First-principles data

HSE06 gives CuBO2 [I-42d] a calculated minimum direct band gap of 3.09 eV, a D_calc of 5.50 g cm⁻³ and an energy above the convex hull of competing phases of 217 meV/atom.
r2SCAN predicts that hexagonal lithium zinc antimonide [P63mc] has an ε(0) of 26.1.